Simulation summary

r2SCAN on HSE06 geometries run on wurtzite AlN, B_Al-Ga_Al pair, spin-1/2 center with charge +1 and roughly C1 symmetry finished: integrated spin density summed over all Al sites = 0.01 electrons, integrated spin density summed over all B sites = 0.00 electrons, integrated spin density summed over all Ga sites = 0.00 electrons, integrated spin density summed over all N sites = 0.99 electrons
r2SCAN on HSE06 geometries run on sapphire (Al2O3), Y_Al-Zr_Al pair, q = -1, S = 1, approximate C1 symmetry finished: integrated spin density summed over all Al sites = 0.06 electrons, integrated spin density summed over all O sites = 0.54 electrons, integrated spin density summed over all Y sites = 0.33 electrons, integrated spin density summed over all Zr sites = 1.08 electrons